First-principles data

Nb2VW (Fm-3m, cubic) was studied in PET-OMat-S (machine-learned potential) (remark: without LO-TO splitting), where its top optical phonon equals 238 cm-1.